HfTiV4 in F-43m, cubic was studied in r2SCAN, where its unscreened plasma energy of free electrons equals 2.05 eV, its least unscreened plasma energy over polarisations equals 1.55 eV, its lowest plasmon equals 9.37 eV, its plasmonic quality −ε1/ε2 at 633 nm equals 0.02, its sunlight absorbed by an opaque piece equals 39 % and its daylight through a 10 nm film equals 16 %.
Al7Pd4Y3 in C2/m, monoclinic was studied in r2SCAN, where its unscreened plasma energy of free electrons equals 3.56 eV, its least unscreened plasma energy over polarisations equals 2.35 eV, its lowest plasmon equals 14.99 eV, its plasmonic quality −ε1/ε2 at 633 nm equals 0.49, its sunlight absorbed by an opaque piece equals 36 % and its daylight through a 10 nm film equals 28 %.
γ′-Fe4N in Pm-3m was studied in r2SCAN, where its unscreened plasma energy of free electrons equals 3.23 eV, its lowest plasmon equals 12.68 eV, its sunlight absorbed by an opaque piece equals 47 %, its daylight through a 10 nm film equals 28 % and its mean interband ε2 from 800 to 2500 nm equals 31.
BaCaAg4 in P6/mmm was studied in r2SCAN, where its unscreened plasma energy of free electrons equals 4.28 eV, its least unscreened plasma energy over polarisations equals 3.10 eV, its lowest plasmon equals 8.07 eV, its plasmonic quality −ε1/ε2 at 633 nm equals 0.84, its sunlight absorbed by an opaque piece equals 36 % and its daylight through a 10 nm film equals 43 %.
Within r2SCAN, Fe4NbV in F-43m, cubic is found to have a unscreened plasma energy of free electrons of 3.13 eV, a lowest plasmon of 9.75 eV, a plasmonic quality −ε1/ε2 at 633 nm of 0.12, a sunlight absorbed by an opaque piece of 38 %, a daylight through a 10 nm film of 17 % and a mean interband ε2 from 800 to 2500 nm of 50.
Within r2SCAN, InSc2Zn2 in Cmmm, orthorhombic is found to have a unscreened plasma energy of free electrons of 4.51 eV, a least unscreened plasma energy over polarisations of 3.94 eV, a lowest plasmon of 13.26 eV, a plasmonic quality −ε1/ε2 at 633 nm of 0.09, a sunlight absorbed by an opaque piece of 44 % and a daylight through a 10 nm film of 34 %.
CNSnZr3 in P-3m1, trigonal was studied in r2SCAN, where its unscreened plasma energy of free electrons equals 3.34 eV, its least unscreened plasma energy over polarisations equals 2.01 eV, its lowest plasmon equals 16.01 eV, its plasmonic quality −ε1/ε2 at 633 nm equals 0.08, its sunlight absorbed by an opaque piece equals 42 % and its daylight through a 10 nm film equals 23 %.
Within r2SCAN, PtSe3Y4 in I4/mmm, tetragonal is found to have a unscreened plasma energy of free electrons of 2.68 eV, a least unscreened plasma energy over polarisations of 2.10 eV, a lowest plasmon of 15.29 eV, a sunlight absorbed by an opaque piece of 61 %, a daylight through a 10 nm film of 55 % and a width of hyperbolic range of 0.00 eV.
Within r2SCAN, zirconium carbosulfide MAX phase is found to have a unscreened plasma energy of free electrons of 3.27 eV, a least unscreened plasma energy over polarisations of 2.42 eV, a lowest plasmon of 20.86 eV, a sunlight absorbed by an opaque piece of 47 %, a daylight through a 10 nm film of 40 % and a width of hyperbolic range of 0.00 eV.
Within r2SCAN, Ir6MnW in P4/mmm, tetragonal is found to have a unscreened plasma energy of free electrons of 5.42 eV, a least unscreened plasma energy over polarisations of 4.87 eV, a sunlight absorbed by an opaque piece of 34 %, a daylight through a 10 nm film of 8 %, a width of hyperbolic range of 0.00 eV and a mean interband ε2 from 800 to 2500 nm of 49.
Within r2SCAN, Zr6InAl in Pm-3 is found to have a unscreened plasma energy of free electrons of 3.43 eV, a lowest plasmon of 15.79 eV, a plasmonic quality −ε1/ε2 at 633 nm of 0.30, a sunlight absorbed by an opaque piece of 34 %, a daylight through a 10 nm film of 21 % and a mean interband ε2 from 800 to 2500 nm of 57.
P3Pd2Zr2 in C2/m, monoclinic was studied in r2SCAN, where its unscreened plasma energy of free electrons equals 2.65 eV, its least unscreened plasma energy over polarisations equals 2.35 eV, its lowest plasmon equals 19.21 eV, its sunlight absorbed by an opaque piece equals 47 %, its daylight through a 10 nm film equals 25 % and its width of hyperbolic range equals 0.00 eV.
Within r2SCAN, HgIn in R-3m is found to have a unscreened plasma energy of free electrons of 9.22 eV, a least unscreened plasma energy over polarisations of 8.99 eV, a lowest plasmon of 9.31 eV, a plasmonic quality −ε1/ε2 at 633 nm of 1.2, a sunlight absorbed by an opaque piece of 17 % and a daylight through a 10 nm film of 21 %.
Within r2SCAN, Al5AuLaPt in Imm2, orthorhombic is found to have a unscreened plasma energy of free electrons of 4.60 eV, a least unscreened plasma energy over polarisations of 4.18 eV, a lowest plasmon of 14.64 eV, a sunlight absorbed by an opaque piece of 41 %, a daylight through a 10 nm film of 16 % and a width of hyperbolic range of 0.00 eV.
Rh6TiW in P4/mmm, tetragonal was studied in r2SCAN, where its unscreened plasma energy of free electrons equals 5.52 eV, its lowest plasmon equals 9.65 eV, its sunlight absorbed by an opaque piece equals 33 %, its daylight through a 10 nm film equals 7 %, its width of hyperbolic range equals 0.00 eV and its mean interband ε2 from 800 to 2500 nm equals 41.
Within r2SCAN, Cu9Y3Zn2 in Immm, orthorhombic is found to have a unscreened plasma energy of free electrons of 4.38 eV, a least unscreened plasma energy over polarisations of 3.82 eV, a lowest plasmon of 12.91 eV, a plasmonic quality −ε1/ε2 at 633 nm of 0.80, a sunlight absorbed by an opaque piece of 30 % and a daylight through a 10 nm film of 31 %.